formula	functional	remark	activation energy relative to the separately adsorbed reactants [eV]
conversion of adsorbed WOCl4 and adsorbed aluminum into adsorbed WOCl3 and adsorbed AlCl on W(110)	rev-vdW-DF2	this method missed its lab check; the barrier may be too low, as DFT didn't follow the whole path	0.17